Calculated properties

With r²SCAN, we obtain for Ca substituting for Ba in BaCuAs (P213) (1 in 16) a substitutional energy of 0.32 eV.

With r²SCAN, we obtain for Se incorporated on the Te sublattice in HgGaSbTe (#160) (25% Se doping) a cell length a of 4.425 Å, a c lattice constant of 22.12 Å, an average of the 4 shortest interatomic distances from the doping site of 2.693 Å and a ΔV_atom/V_atom of -2.113 %.

With r²SCAN, we obtain for the Nb2Mn3Al(10-10) surface (#194) (4.2 Å thick layer) a total magnetic moment per atom of 1.27 Bohr magnetons per atom.

Calculations on a neutral Mg-on-Mo antisite defect in MgMoF5 (#15) (simulation box of 28 atoms) with HSE (remark: not the ground state; doubtful) yield a theoretical largest gap near EF of 2.711 eV.